Crystal, Space group, Theory, Magnetic moment per atom [Bohr magnetons per atom]
tetragonal K2NaMoO4, "I-4, #82", r2SCAN+U, 0.0
triclinic Ag3TcI2F6, "P-1, #2", r2SCAN, 0.2
trigonal NaPuBe2H8, "P-3, #147", r2SCAN, 0.4
InCrSeF2, P4/mmm, r2SCAN, 0.7
tetragonal Cs3Ta2OCl10, "I4/mmm, #139", r2SCAN+rVV10, 0.1
monoclinic Cs2CeThSe4, "P2/m, #10", r2SCAN+rVV10, 0.0
monoclinic MnTiTe4, "P2/m, #10", r2SCAN+rVV10, 0.6
tetragonal V3As2O9, "P4bm, #100", r2SCAN+U+rVV10, 0.0
tetragonal Ru2MnSi, "P4/mmm, #123", r2SCAN, 0.8
MgMnGa2O6, R3, r2SCAN+U, 0.0
orthorhombic Co3Si, "Pnma, #62", r2SCAN, 0.1
rhombohedral HgIn2NpI6, "R3, #146", r2SCAN+U, 0.0
MnCu6Ga2, C2/m, r2SCAN, 0.0
trigonal K3LiMn2Br9, "P-3m1, #164", r2SCAN+U+rVV10, 0.6
U4CoGa12, Im-3m, r2SCAN, 0.0
cubic LiCe3S4, "Pm-3m, #221", r2SCAN, 0.0
orthorhombic ordered Zr0.5Ti0.5Co, "Cmcm, #63", r2SCAN, 0.5
K2NaUSe4, P2/m, r2SCAN+rVV10, 0.0
cubic Tl4CaPu3O12, "Im-3m, #229", r2SCAN, 0.3
monoclinic PbMo3O6(PO4)2, "P21/m, #11", r2SCAN+U, 0.0
tetragonal Cs2SrU2S7, "I4/mmm, #139", r2SCAN+rVV10, 0.0
Ti7Ga3, C2/m, r2SCAN, 0.0
monoclinic K2InNpBr8, "P2/m, #10", r2SCAN+rVV10, 0.3
orthorhombic Mn3Fe5, "Pmm2, #25", r2SCAN, 0.0
tetragonal Ca3Fe2O5Br2, "I4/mmm, #139", r2SCAN+U+rVV10, 0.0
orthorhombic ScCoAl, "Pnma, #62", r2SCAN, 0.0
rhombohedral Na5Ce3O8, "R-3m, #166", r2SCAN+U, 0.1
hexagonal Mn12P7, "P-6, #174", r2SCAN, 0.0
V3Sb2S6, P63/mcm, r2SCAN, 0.0
Ba8CuAu3, R-3m, r2SCAN+rVV10, 0.1
tetragonal MgNi15Ge4, "P4/mmm, #123", r2SCAN, 0.1
NaReBr6, C2/m, r2SCAN+rVV10, 0.2